Compound  System  Functional  Mean bond length from Ru to the ligand's alcohol O [Å]  Mean Ru–O_carboxyl distance [angstrom]  Ru–water bond distance (avg.) [angstrom]  no. of H-bonds donated to outer H₂O  Number of hydrogen bonds accepted from outer-sphere water molecules
aqueous species Ru(C₄H₅O₆)(H₂O)₄²⁺  octahedral, doublet, ligand bound by 1 alcohol O and 1 carboxyl O, protonated at alcohol O and carboxyl O ×2; ligand, in any protonation state: L-tartrate  B3LYP-D4/C-PCM with 12 explicit outer waters  1.940  2.080  2.078  10  2